{"formula": "amorphous In-Ga oxide (In:Ga = 1:2)", "case": "O atom (bonded to 1 In and 2 Ga; 3.33 Å from the defect) at an O vacancy (charge +2; the missing O was bonded to 2 In and 1 Ga; nearest metals Ga at 2.1 Å, In at 2.2 Å, In at 2.4 Å, Ga at 2.9 Å and Ga at 3.4 Å)", "xc": "r²SCAN", "remark": "not checked against measurements; a learned potential made the glass; without the cell's charged background, about 0.2 eV higher per unit of positive charge; with the core hole its sign may differ", "initial-state O 1s binding energy relative to the average for oxygen in the defect-free film [eV]": -0.52, "ΔE_B(O 1s, initial state) with respect to the same site in the defect-free cell [eV]": 0.06}
{"formula": "amorphous gallium zinc oxide with an atomic Ga:Zn ratio of 5:1", "case": "O atom (bonded to 2 Ga and 1 Zn; to 2 Ga and 2 Zn without the defect; 2.84 Å from the defect) at an O vacancy (charge +2; the missing O was bonded to 3 Ga; nearest metals Ga at 2.0 Å, Ga at 2.1 Å, Ga at 2.7 Å, Ga at 2.7 Å and Zn at 3.2 Å)", "xc": "r²SCAN", "remark": "not checked against measurements; a learned potential made the glass; without the cell's charged background, about 0.2 eV higher per unit of positive charge; with the core hole its sign may differ", "initial-state O 1s binding energy relative to the average for oxygen in the defect-free film [eV]": -0.09, "ΔE_B(O 1s, initial state) with respect to the same site in the defect-free cell [eV]": -0.20}